DFT results

With r²SCAN, we obtain for Sr3V4O12 [P4/mmm] a formation energy of -2.87 eV per atom.

With r²SCAN, we obtain for Cs2CaTiF6 [Fm-3m] a mass density of 4.50 g/cm3, an energy above the convex hull of competing phases of 47 meV/atom and a cohesion energy of 4.77 eV per atom.

Calculations on LuFe4Hf3O12 [P21/m] with r2SCAN+U yield a mass density of 8.92 g/cm3 and an energy above the convex hull of competing phases of 70 meV/atom.

Calculations on elpasolite Rb2NaScF6 with HSE06 yield a calculated band gap E_g of 9.38 eV.